Compound  Case  Functional  Remark  Reverse barrier height, Eb,rev, from products at infinite separation on the surface [eV]
the reaction HI* → H* + I* on Si-terminated TaSi2(10-12) precovered with 7.9 Si per nm²  1.53 nm² cell  rev-vdW-DF2  this method missed its lab check on clean surfaces' barriers; the surface itself rearranges  1.10
reaction SiH3CH3* → SiH2CH3* + H* on Si-terminated CoSi2(111) precovered with 2.7 Me-amd per nm²  1.49 nm² cell, Me-amd: N,N'-dimethylacetamidinate  rev-vdW-DF2  this method missed its lab check on clean surfaces' barriers; an adsorbed state may be short-lived; the layer rearranges into a lower form than its reference; the layer has a lower arrangement that the search missed; counts from the reactant's rearranged layer; the top may be too high, as its layer is in a higher form than the reactant's  1.66